Calculated properties

| Formula | Space group | System | Method | Formation energy [eV/atom] |
|---|---|---|---|---|
| BiAlO₃ | #57 | - | DFT-r2SCAN | -2.27 |
| LuSbF6 | Cm | - | PBE0 | -3.18 |
| LaMnSiN₃ | #8 | - | DFT-HSE06 | -1.06 |
| MgZr3 | Pm-3m | - | DFT-r2SCAN | 0.04 |
| CuTiSnS₄ | #74 | - | DFT-r2SCAN | -0.89 |
| HgCoAlO₄ | #74 | - | DFT-PBE | -1.45 |
| Hf₂ZrO₃ | #189 | without spin polarization | DFT-r2SCAN | -2.81 |
| NbV₂Si | #40 | - | DFT-r2SCAN | -0.42 |
| Rb₂NaTlW₂O₈ | #164 | - | DFT-HSE06 | -2.03 |
| LiCrVTe₃ | #36 | - | r²SCAN+rVV10 | -0.68 |
| Sc₂Rh₅GaB₂ | #127 | - | DFT-PBE | -0.89 |
| CrSe | #131 | - | r²SCAN+rVV10 | -0.54 |
| RbNi₄O₈ | #63 | - | r²SCAN+rVV10 | -1.16 |
| K₂Zr₃H₁₄ | #166 | - | DFT-PBE | -0.20 |
| Li₃BiN₂ | #8 | - | DFT-r2SCAN | -0.22 |
| Y₂RhPt₅ | #98 | - | DFT-PBE | -0.90 |